Simulation summary

DFT-LDA predicts that potassium thorium selenide (K$_{4}$ThSe$_{4}$) (space group C2/m, #12) (remark: doubtful) has a hole mass (harmonic mean over directions) of 1.357 m_e. r2SCAN meta-GGA gives orthorhombic lead dichloride (under +1.5% shear between [010] and [100]) a hole mass (harmonic mean over directions) of 1.915 m_e, an energy relative to the unstrained cell of 0.428 meV/atom and a shear stress of 0.342 GPa. DFT (PBEsol) predicts that rock-salt RbF (space group Fm-3m) (remark: doubtful) has a hole mass (harmonic mean over directions) of 2.727 m_e. MS2 predicts that BaC2 (space group C2/m) (on the lattice of CaC2) has a hole mass (harmonic mean over directions) of 1.420 m_e. AM05 predicts that RbIF6 (space group R-3m) has a hole mass (harmonic mean over directions) of 4.022 m_e. MGGAC gives C$_{4}$S$_{6}$ (space group P2$_{1}$/c, #14) a hole mass (harmonic mean over directions) of 2.043 m_e. r2SCAN meta-GGA predicts that potassium palladium mercury chloride (K$_{2}$PdHg$_{2}$Cl$_{8}$) (space group C2/m, #12) has a hole mass (harmonic mean over directions) of 3.986 m_e. r2SCAN meta-GGA predicts that gallium orthotantalate (GaTaO$_{4}$) (space group Immm, #71) has a hole mass (harmonic mean over directions) of 2.260 m_e and an energy relative to the Cmmm order of 31.45 meV/atom. DFT (PBEsol) gives Cs2PtBi2 (space group Cmcm) (on the lattice of Cs2PtSb2) (remark: doubtful: the gap is so narrow that the bands may be inverted) a hole mass (harmonic mean over directions) of 1.572 m_e. LAK predicts that MgAlNO (space group Pmc21) has a hole mass (harmonic mean over directions) of 1.514 m_e. r2SCAN meta-GGA gives BaFeSO$_{6}$ (space group P312, #149) (remark: doubtful) a hole mass (harmonic mean over directions) of 2.958 m_e. r2SCAN meta-GGA gives C$_{6}$H$_{3}$I$_{3}$ (space group P2$_{1}$2$_{1}$2$_{1}$, #19) (pressure: 4.5 GPa) a hole mass (harmonic mean over directions) of 1.079 m_e. vdW-DF-C09 predicts that C$_{15}$H$_{15}$N$_{3}$O$_{2}$ (space group P-1, #2) (pressure: 1 GPa) has a hole mass (harmonic mean over directions) of 2.530 m_e. DFT (PBEsol) gives NaAcPb₂S₄ (space group Cmme) a hole mass (harmonic mean over directions) of 0.502 m_e and an energy relative to the I4/mmm order of 21.84 meV/atom. r2SCAN meta-GGA predicts that Cs$_{2}$NaSbClF$_{5}$ (space group I4mm, #107) (remark: doubtful) has a hole mass (harmonic mean over directions) of 3.970 m_e. SCAN+rVV10 predicts that ScSeF (space group C2/m, #12) has a hole mass (harmonic mean over directions) of 0.729 m_e.